First-principles data

ordered Mg2Si0.5Ge0.5Se4 (space group No. 216) was studied in HSE06, where its CBM effective mass equals 0.09 m₀.

ordered Mg0.5Cd0.5S (space group No. 8) was studied in GLLB-SC, where its CBM effective mass equals 0.27 m₀.